Crystal  Case  Theory  Remark  Transition level above valence band of 4H-SiC (+3/+2) [eV]
Si on C's site near the interface of nitrided SiO2 on the polar faces of 4H-SiC  3.1 Å into the 4H-SiC from interface 2, the C face, (000-1), of 4H-SiC against nitrided SiO2, at a site bonded to 4 Si  r2SCAN  one site in one model; one charge is only metastable; includes a wider rearrangement of the stack; not converged with the cell's size; a broken-symmetry spin state; the same calculation in HSE06 missed its lab check  -0.15